DFT results

With r2SCAN+rVV10//rev-vdW-DF2, we obtain for the Langmuir–Hinshelwood step CH3OH* + F* → CH3O* + HF* on the (110) surface of Mo precovered with 7.1 F per nm² (1.12 nm² of surface per periodic cell) (remark: the same calculation in rev-vdW-DF2 missed its lab check on clean surfaces' barriers; the layer rearranges into a higher form than its reference, and a lower one may exist) an activation barrier from the separately adsorbed reactants of 0.59 eV and an energy of the transition state less that on the clean surface, both relative to the gas of 0.15 eV.

Calculations on the Langmuir–Hinshelwood step N2H4* + Cl* → NH2NH* + HCl* on the (0001) surface of Ru precovered with 6.9 Cl per nm² (1.02 nm² of surface per periodic cell) with RPBE//rev-vdW-DF2 (remark: the barrier may be too high, as the path starts above the reactants' lowest state) yield an activation barrier from the separately adsorbed reactants of 1.00 eV.